DFT results

We ran r2SCAN on L12 NbRu3 and found that its net spin moment is 0.00 μ_B/atom.
We ran band alignment (HSE06, as a correction to r2SCAN+rVV10) on a (110)-oriented surface of potassium indium sulfide KInS2 (No. 140) (against: water) (remark: about 2.7 eV more on a face of like energy) and found that its E(O₂/H₂O) − EV (HSE06, pH 7) is -1.05 eV.
When MoZn4In7Sn4Sb15Cl (P1) is calculated with r2SCAN+rVV10, the maximum local magnetic moment is 1.97 μB, the magnetization is 0.00 T and the energy gain of the FM state over the most stable alternative spin configuration is -1.6 meV per magnetic atom.
We ran r2SCAN on the (001) surface of NaBeN (I41/acd) and found that its E_vac − E_VBM is 1.53 eV.
We ran r2SCAN on chalcopyrite zinc silicon phosphide (110) (No. 122) and found that its E_vac − E_VBM is 5.79 eV.
We ran r2SCAN+rVV10 on a (100)-oriented surface of gold niobium telluride Au3NbTe4 (No. 215) and found that its E_vac − E_VBM is 4.55 eV.
When Y4Sc3S8 (C2/m) is calculated with r2SCAN, the E_form is -2.27 eV per atom.
When La5Os2Si2Sb2O3Br (No. 38) is calculated with r2SCAN+rVV10, the particle elongation (Gibbs–Wulff construction) is 1.05, the Wulff shape flatness is 4.73, the area fraction of the dominant facet family in the Wulff shape is 72 %, the area-weighted mean surface energy from the Wulff construction is 0.60 J/m², the formation energy ΔEf for a 5 nm crystallite is -1.929 eV per atom and the sphericity of the Wulff shape is 0.62.
We ran r2SCAN+rVV10 on the Ba-Mn-Pd compound Ba2MnPd2 (No. 164) and found that its net spin moment is 0.00 μ_B/atom.
We ran r2SCAN on the potassium niobium oxide KNb2O5 (No. 62) and found that its modulus of elasticity in shear is 30 GPa and its E-modulus is 78 GPa.
We ran r2SCAN on the zirconium molybdenum boride Zr7MoB16 (No. 191) and found that its volume is 10.1 A^3/atom.
We ran r2SCAN+U on spinel cobalt(II,III) oxide and found that its maximum local magnetic moment is 2.45 μB, its magnetization is 0.00 T and its energy gain of the FM state over the most stable alternative spin configuration is -17 meV per magnetic atom. When it is measured, the ordered moment is 3.25 μB (for Co, 4.2 K, Co2+ site).